DFT results

* TiV₆Cr₂ [C2/m, No. 12]: r2SCAN with spin–orbit coupling magnetic anisotropy constant 0.016 MJ/m³, magnetic anisotropy energy 0.0030 meV per magnetic atom
* BiZn₂VO₆ [P1̄, No. 2], point defect Bi_Zn, Wyckoff site 2i, x = 0.28, y = 0.91, z = 0.59: r2SCAN with HSE06 band edges (remark: further charges may be stable) transition level above valence band (+3/+2) 0.90 eV
* NbCuAl [Amm2, No. 38]: DFT (r2SCAN) electrons outside the atoms per formula unit 0.09
* Cu₄Au₄Zn [I4/mmm, No. 139]: DFT (r2SCAN) quadrupole coupling size (Au) 35.9 MHz, highest NQR line (Au) 19.3 MHz
* FeCoAlSi [F4̄3m, No. 216]: r2SCAN with spin–orbit coupling magnetic anisotropy constant 0.18 MJ/m³, magnetic anisotropy energy 0.047 meV per magnetic atom
* Ba₅PdP [P2₁/m, No. 11]: r2SCAN+rVV10 states at Fermi level 0.57 per eV per atom, unenhanced Sommerfeld coefficient 9.31 mJ/(mol K²)
* BaCa2Ag2 [I4/mmm]: DFT (r2SCAN) states at the Fermi level 0.50 per eV per atom
* CrH₂Br₆ [C2/c, No. 15]: r2SCAN+U+rVV10 volume 26.3 Å³ per atom